Computed values

Compound	Symmetry	System	Functional	Remark	Result
corundum (Al2O3)	-	Ge at the Al position neighboring La at the Al position	r²SCAN	-	lowest energy found relative to the nearest pair (charge +1, 3.85 Å apart) 0.50 eV
ZnBe3Se4	P-43m	self-localized electron	r²SCAN	no self-trapped carrier was found	trapping energy 0.00 eV
molybdenite (MoS2)	P63/mmc	O at the S position neighboring Re at the Mo position	HSE	the donor level of Re_Mo is probably too deep	binding energy (positive if they attract) (Fermi level at the valence band's top) -0.19 eV; binding energy (positive if they attract) (Fermi level at mid-gap) -0.19 eV; binding energy (positive if they attract) (Fermi level at the conduction band's bottom) -0.09 eV; binding energy (positive if they attract) (between neutral defects) -0.09 eV
BiCuO2	P21/m	O vacancy, site 2e at 0.8 0.25 0.92	r2SCAN+rVV10 with HSE06 band edges	further charges may be stable	zero phonon line (electron capture at charge +2) 0.97 eV; relaxation energy (electron capture at charge +2) 0.95 eV; mean phonon energy (electron capture at charge +2) 22 meV; lower bound on the Huang Rhys factor (electron capture at charge +2) 44.2; classical barrier to nonradiative capture (electron capture at charge +2) 0.00 eV